First-principles data

Within DFT (PBEsol), rhombohedral strontium scandium bismuth oxide (Sr2ScBiO6) in R-3, rhombohedral is found to have a lattice constant a of 5.829 Å, a lattice constant c of 14.05 Å, a density of 6.329 g/cm³, a mean distance to the nearest neighbour of 2.169 Å and a mean distance from Sr to its 3 nearest neighbours of 2.503 Å.
Mercury incorporated on the indium sublattice (3-fold site) in orthorhombic IrIn3 intermetallic in Cmcm, orthorhombic (on 1 of 18 sublattice sites) was studied in r2SCAN meta-GGA, where its lattice constant a equals 3.989 Å, its lattice constant b equals 9.679 Å, its lattice constant c equals 8.658 Å, its mean distance from the doped site to its 3 nearest neighbours equals 2.912 Å and its change in volume per atom equals -0.106 %.
Mo substituting for Zr in Zr2Fe2In in P4/mbm (1 in 12) was studied in DFT (PBEsol), where its lattice constant a equals 7.077 Å, its lattice constant c equals 3.340 Å, its mean distance from the doped site to its 6 nearest neighbours equals 2.560 Å and its change in volume per atom equals -1.506 %.
Within r2SCAN meta-GGA, tetragonal Ti3Co4Al intermetallic in P4/mmm, tetragonal is found to have a lattice constant a of 4.178 Å and a lattice constant c of 5.893 Å.
Within r2SCAN meta-GGA, Co substituting for Ag (site 1 of 2) in Ag2HgGeTe4 in I-4 (1 in 8) is found to have a lattice constant a of 6.409 Å, a lattice constant c of 12.47 Å and a change in volume per atom of -1.055 %.
triclinic Hg2Zn5Se2Te5 in P1, triclinic was studied in r2SCAN meta-GGA, where its lattice constant a equals 4.316 Å, its lattice constant b equals 7.491 Å and its lattice constant c equals 12.95 Å.
Within r2SCAN meta-GGA, tetragonal Sc2FeAg intermetallic in P4/mmm, tetragonal is found to have a lattice constant a of 3.143 Å, a lattice constant c of 7.047 Å, a density of 6.052 g/cm³, a mean distance to the nearest neighbour of 2.760 Å and a shortest distance between two atoms of 2.676 Å.
Ti4CSb2 in I4/mmm was studied in r2SCAN meta-GGA, where its lattice constant a equals 4.142 Å, its lattice constant c equals 14.12 Å, its density equals 6.130 g/cm³, its mean distance to the nearest neighbour equals 2.304 Å and its shortest distance between two atoms equals 2.071 Å.